theta-Al₂O₃ (space group C2/m, no. 12), N–vacancy complex (N_O–V_Al), charge +1, spin 1/2, on the Al site with 4 O at a mean 1.77 Å and the O site with 3 Al at a mean 1.83 Å, about C1 symmetry, nucleus: Al with 6 O at 1.83 to 2.00 Å, 2.7 Å from the atom with the most spin by HSE06 → ²⁷Al CQ 3.86 MHz, EFG asymmetry (Vxx − Vyy)/Vzz 0.71, local spin population from Voronoi analysis 0.015 electrons, s-projected spin magnetization within the atom's PAW sphere 0.004 electrons, PAW-sphere p spin population of the atom 0.006 electrons, integrated d spin density inside the atomic PAW sphere 0.003 electrons
wurtzite AlN, Ge–Zn complex (Ge_Al–Zn_Al), charge +1, spin 1/2, about C1 symmetry, nucleus: Al with 4 N at 1.87 to 1.90 Å, 1.9 Å from the atom with the most spin, the lower in isotropic coupling's size of 2 such by DD-PBE0 on HSE06 geometries → ²⁷Al CQ 5.04 MHz, local spin population from Voronoi analysis -0.003 electrons